Computed values

α-cristobalite SiO2(101) with 4.9 single silanols per nm², etch step (*CH2)SiF3 + H2O(g) → *CH3 + SiF3(OH)(g) (H2O breaking the last Si-C back bond), 1.63 nm² cell / HSE06-D3(BJ)//r2SCAN+rVV10 with a ωB97M-V cluster correction (remark: not checked against measurements) / pre-reaction adsorption energy (negative = favorable): -0.57 eV / reaction energy from separated reactants to separated products: -0.63 eV / ΔE_rxn from isolated reactants to adsorbed products (before desorption): -1.31 eV / desorption energy of the gas-phase product: 0.69 eV